DFT results

We ran optB88-vdW on Sb substituting for Sn (site 3 of 3) in PdSn4 in C2/m (1 in 24) and found that its N(E) within ~0.4 eV of EF is 0.458 states/eV per atom.
When tantalum incorporated on the platinum sublattice in rhombohedral PtCoO2 in R-3m, #166 (1 out of 7) is calculated with optB88-vdW, the N(E) within ~0.4 eV of EF is 0.431 states/eV per atom.
When molybdenum incorporated on the niobium sublattice (next to 2 Au and 12 Nb) in tetragonal Nb3Au2 in I4/mmm, #139 (1 out of 15) is calculated with TM, the N(E) within ~0.4 eV of EF is 0.634 states/eV per atom.
When tetragonal Sc9ZrAl2 in P4/mmm, #123 is calculated with r2SCAN+D3(BJ)-ATM+SOC, the N(E) within ~0.4 eV of EF is 1.230 states/eV per atom.
When monoclinic Y2Cu3AlGa in Cm, #8 is calculated with r²SCAN, the N(E) within ~0.4 eV of EF is 0.520 states/eV per atom, the modulus of rigidity (Hill average) is 41.04 GPa, the E_VRH is 106.5 GPa, the ΔH_mix relative to Y2Cu3Ga2 (C2/m) and Y2Cu3Al2 (C2/m) is 3.737 meV per atom, the Poisson's ratio (Voigt–Reuss–Hill average) is 0.298 and the longitudinal wave velocity of the polycrystalline aggregate is 4.822 km s⁻¹.
When rhombohedral TaWMo4Al2 in R-3m, #166 is calculated with OFR2, the N(E) within ~0.4 eV of EF is 0.957 states/eV per atom.
When germanium incorporated on the aluminum sublattice (next to 6 Al, 4 Co, 3 Ir and 1 Ni) in rhombohedral IrCo2NiAl4 in R-3m, #166 (1 out of 16) is calculated with r²SCAN, the N(E) within ~0.4 eV of EF is 0.228 states/eV per atom, the degree of spin polarisation around EF is 25.07 %, the net magnetic moment of the simulation cell (spin only) is 7.361 μB and the highest spin moment of any atom is 0.957 μB.
When iodine incorporated on the sulfur sublattice (site 2 of 3) in a sheet of MoVS3Se (x_I = 5.56%) is calculated with PBEsol, the N(E) within ~0.4 eV of EF is 0.517 states/eV per atom.
We ran N12 on hexagonal Ti4ZnN3 in P6_3/mmc, #194 and found that its N(E) within ~0.4 eV of EF is 0.493 states/eV per atom.
When Cd substituting for Au in CaPd2Au4 in I4/mmm (1 in 16) is calculated with HISS, the N(E) within ~0.4 eV of EF is 0.221 states/eV per atom.
We ran TM on O substituting for F (site 1 of 2) in WHg2TlF6 in Immm (1 in 18) and found that its N(E) within ~0.4 eV of EF is 0.641 states/eV per atom.
We ran HSE06 on Ta substituting for Sc in Sc2Se in P63/mmc (1 in 16) (remark: doubtful: the cells may differ in a second way, such as a distortion that only some of them made, so their differences needn't come from the stated change) and found that its N(E) within ~0.4 eV of EF is 0.809 states/eV per atom.
When tetragonal Ti2Ag in I4/mmm, #139 is calculated with HSEsol, the N(E) within ~0.4 eV of EF is 0.431 states/eV per atom.
We ran EV93 on a neutral yttrium vacancy in monoclinic MgYAg6 in C2/m, #12 (32-atom host supercell) and found that its N(E) within ~0.4 eV of EF is 0.400 states/eV per atom.
We ran mBEEF on Te substituting for S in Y5Se5S2 in C2/m (1 in 6) and found that its N(E) within ~0.4 eV of EF is 0.178 states/eV per atom.
We ran r²SCAN on arsenic incorporated on the germanium sublattice in orthorhombic TiRuGe in Pnma, #62 (1 out of 8) and found that its N(E) within ~0.4 eV of EF is 0.487 states/eV per atom.
When orthorhombic Au2CuSn3 in Cmcm, #63 is calculated with r²SCAN, the N(E) within ~0.4 eV of EF is 0.365 states/eV per atom.
We ran HSE06 on a neutral molybdenum vacancy in tetragonal V6MoFe in P4/mmm, #123 (32-atom host supercell) and found that its N(E) within ~0.4 eV of EF is 0.832 states/eV per atom.
When monoclinic Al2B2Sb3As in Cm, #8 is calculated with rev-vdW-DF2, the N(E) within ~0.4 eV of EF is 0.120 states/eV per atom.
We ran r²SCAN on a neutral germanium vacancy (next to 5 Ge, 1 Hf, 1 Ti and 3 W) in monoclinic HfTiWGe6 in P2, #3 (36-atom host supercell) and found that its N(E) within ~0.4 eV of EF is 0.354 states/eV per atom.
When tetragonal LaRuIrB2 in I-4m2, #119 is calculated with PBEsol, the N(E) within ~0.4 eV of EF is 0.364 states/eV per atom.
We ran BEEF-vdW on calcium incorporated on the barium sublattice (site 2 of 2) in 6H-barium ruthenate in P6_3/mmc, #194 (1 out of 6) and found that its N(E) within ~0.4 eV of EF is 0.699 states/eV per atom.
When cadmium incorporated on the gallium sublattice (site 2 of 3) in orthorhombic MnGa6 in Cmcm, #63 (1 out of 24) is calculated with PBEsol, the N(E) within ~0.4 eV of EF is 0.360 states/eV per atom.
When monoclinic ordered NbWS2.5Se1.5 in Pm, #6 is calculated with r2SCAN+rVV10, the N(E) within ~0.4 eV of EF is 0.473 states/eV per atom.
We ran r²SCAN on orthorhombic LaYPt4Ni6 in Immm, #71 and found that its N(E) within ~0.4 eV of EF is 0.781 states/eV per atom, its degree of spin polarisation around EF is -44.54 %, its modulus of rigidity (Hill average) is 69.15 GPa, its E_VRH is 182.2 GPa, its highest spin moment of any atom is 0.638 μB and its ΔH_mix relative to YPt2Ni3 (P6/mmm) and LaPt2Ni3 (P6/mmm) is 4.132 meV per atom.
We ran HSE12s on molybdenum incorporated on the tungsten sublattice in cubic BaW4O12 in Im-3m, #229 (1 out of 8) and found that its N(E) within ~0.4 eV of EF is 0.155 states/eV per atom.
When a neutral magnesium vacancy (site 1 of 2) in cubic Mg7TiH16 in Fm-3m, #225 (24-atom host supercell) is calculated with PBEsol, the N(E) within ~0.4 eV of EF is 0.201 states/eV per atom, the net magnetic moment of the simulation cell (spin only) is 0.922 μB and the highest spin moment of any atom is 0.388 μB.
We ran r²SCAN on gallium incorporated on the silicon sublattice in trigonal Sc3CuZn3Si2 in P31m, #157 (1 out of 6) and found that its N(E) within ~0.4 eV of EF is 0.296 states/eV per atom.
We ran r²SCAN on N substituting for O (next to 1 Ga) in Ca2MnGaO5 in Cm (1 in 20) and found that its N(E) within ~0.4 eV of EF is 0.069 states/eV per atom, its degree of spin polarisation around EF is 100 %, its net magnetic moment of the simulation cell (spin only) is 15 μB and its highest spin moment of any atom is 3.473 μB.
We ran r²SCAN on a neutral Ag-on-Zn antisite (site 1 of 2) in AgCuZn2 in I-4m2 (36-atom cell) and found that its N(E) within ~0.4 eV of EF is 0.231 states/eV per atom.
We ran r²SCAN on cubic MgNbIrNi in F-43m, #216 and found that its N(E) within ~0.4 eV of EF is 0.809 states/eV per atom.
When a neutral indium vacancy in trigonal ordered InP0.5As0.5 in P3m1, #156 (36-atom host supercell) is calculated with WC, the N(E) within ~0.4 eV of EF is 0.448 states/eV per atom.